DFT results

[r2SCAN] Sc2Hf2BiAs (space group Imma): As–neighbour distance averaged over the 9 closest atoms = 2.941 Å
[HSE06] RbAu2AsS4 (space group I222), P substituting for As, 1 in 4: calculated width of the largest electronic gap close to EF = 2.353 eV, calculated E_LUMO − E_HOMO = 2.353 eV
[rVV10] TiSnS₂Se₂ (space group P3̄m1, trigonal), aluminum on the titanium site (Al_Ti), 1/4 substitution: substitution energy E_sub = 1.58 eV
[r2SCAN] La₂NiCuSi₄ (space group Amm2, orthorhombic), neutral copper antisite on the silicon site (Cu_Si) (site 1 of 4), supercell size: 32 atoms: average nearest-neighbor outward relaxation at the defect site = 0.094 Å, largest host-atom relaxation distance = 0.137 Å
[rVV10] Nb2MoReSe8 (space group Pmm2), neutral Re-on-Nb antisite (site 2 of 2), 24-atom cell: DOS within ~0.4 eV of EF = 0.403 states/eV per atom
[PBEsol] YRh₃B₂ (space group P6/mmm, hexagonal), chlorine on the boron site (Cl_B), 1/12 substitution: DOS within ~0.4 eV of EF = 0.378 states/eV per atom
[HSE06] NiBi (100) (space group Cmcm, orthorhombic), film thickness 7.4 Å: DOS within ~0.2 eV of EF = 0.560 states/eV per atom
[r2SCAN] PtPd₂Ag₆ (100) (space group C2/m, monoclinic), film thickness 16.9 Å: workfunction = 4.30 eV
[optB86b-vdW] SrPd₄Si₄ (101) (space group I4/m, tetragonal), film thickness 8.0 Å: DOS within ~0.2 eV of EF = 0.385 states/eV per atom
[r2SCAN] rutile WO₂ (101), film thickness 9.4 Å: surface energy per unit area = 1.09 J/m2
[r2SCAN] Co₆Hf₂ZrSi₆ (space group Fmmm, orthorhombic): unit cell dimension a = 5.242 Å, b-axis lattice constant = 9.563 Å, c lattice constant = 15.73 Å
[r2SCAN] PdNiAuIn₂ (space group P3m1, trigonal), neutral gold antisite on the nickel site (Au_Ni) (next to 1 Au, 7 In and 3 Ni), supercell size: 30 atoms: average nearest-neighbor outward relaxation at the defect site = 0.072 Å, largest host-atom relaxation distance = 0.144 Å
[SOGGA] Ti6MoCu (space group I4/mmm), (100) surface, 6.4 Å film: workfunction = 4.09 eV
[r2SCAN] Nb₂BGe (space group P6₃/mmc, hexagonal): unit cell dimension a = 3.298 Å, c lattice constant = 12.65 Å
[GAM] In3AlGa2As3Sb3 (space group P31m): formation energy from the elements = -0.05 eV per atom
[HSE06] W3MoS4Te4 (space group Cm): calculated minimum direct energy gap = 1.621 eV, reciprocal of the direction-averaged inverse hole effective mass = 0.962 mₑ
[HSE06] Rb₃LiAg₂BiSb (space group Pm, monoclinic): calculated energy band gap = 1.19 eV
[PBEsol] CdVO₃ (100) (space group Pnma, orthorhombic), film thickness 7.1 Å: maximum local spin moment = 0.731 μ_B
[rev-vdW-DF2] InSb₂Te₄ (space group R3̄m, rhombohedral), two-dimensional crystal, 1-layer: calculated energy band gap = 0.00 eV
[PBEsol] HfZrAsP (space group P6₃mc, hexagonal): DOS within ~0.4 eV of EF = 0.257 states/eV per atom
[HSE06] SnPO₃F (space group P2₁/c, monoclinic) (remark: doubtful: it includes the strain energy of another functional's geometry): formation energy from the elements = -2.14 eV per atom
[AM05] Fe2Co3Pt2 (space group C2/m): net spin moment = 1.59 Bohr magnetons per atom
[HSE06] K2MnHgCl6 (space group P-1) (remark: not the ground state): formation energy from the elements = -1.53 eV per atom
[HISS] Fe₆Ge₂P (space group P6̄2m, hexagonal): DOS within ~0.4 eV of EF = 0.293 states/eV per atom, spin polarization near the Fermi level = -10.39 %, maximum local spin moment = 2.929 μ_B